Computed values

Crystal, System, Functional, Remark, Electric quadrupole coupling constant C_Q of the O-17 nucleus [MHz]
amorphous form of InGaZnO4, "O atom (bonded to 2 In, 1 Ga and 1 Zn; 2.49 Å from the defect) at an O vacancy holding two H (charge +2; as one H on metal and a hydroxyl; the missing O was bonded to 2 In, 1 Ga and 1 Zn; nearest metals Ga at 2.0 Å, In at 2.2 Å, Zn at 2.5 Å, In at 2.5 Å and Zn at 3.2 Å)", LAK on r²SCAN geometries, such values missed their lab check; a learned potential made the glass, -0.85